Simulation summary

Task: estimate the revTPSS result for CaSeO4 (F-43m) (remark: doubtful).
Answer: hole effective mass (harmonic mean over directions) 1.797 m0

Task: estimate the GGA-PBE result for Ga3PAs2 (Imm2).
Answer: lattice parameter along the a axis 4.005 Å, lattice constant b 12.01 Å, unit-cell edge length c 5.662 Å, ρ 4.754 g/cm³, average nearest-neighbor distance ⟨dNN⟩ 2.421 Å and minimum first-shell coordination distance d_min of As 2.473 Å

Task: estimate the rev-vdW-DF2 result for hexagonal WSnTe4 (P-6m2, no. 187).
Answer: average volume per atom 28.1 Å3/atom

Experiment gives NaCl (Fm-3m) a formation enthalpy of -411.15 kJ/mol (298.15 K).
Task: estimate the PBE+D4 result for B1 NaCl.
Answer: formation energy per atom -1.94 eV/atom